Computed values

We ran PET-OMat-S (machine-learned potential) on AgCuAl (P3m1) and found that its elastic constant C44 is 31.85 GPa, its Poisson's ratio (Hill average) is 0.366, its longitudinal speed of sound in a polycrystal is 4.534 km/s, its transverse speed of sound in a polycrystal is 2.084 km/s and its elastic Debye temperature is 282.7 K.
We ran PBEsol on fcc Pd (biaxial ε∥ = -3%, (001) plane) and found that its density is 12.33 g/cm³, its mean distance to the nearest neighbour is 2.659 Å, its shortest distance from Pd to its first shell of neighbours is 2.659 Å, its longest distance from Pd to its first shell of neighbours is 2.764 Å and its strain normal to the (001) plane is 4.572 %. As measured, unstrained Pd (fcc, Fm-3m) has a density of 12.03 g/cm³ (298 K).
We ran PBEsol on Al3InP4 (P-43m) and found that its formation energy is -0.48 eV per atom.
When HfTi₃N₄ (Pm3̄m) is calculated with revPBE (remark: doubtful: it includes the strain energy of another functional's geometry), the energy of mixing from TiN and HfN in the Fm-3m structure is 24.24 meV/atom.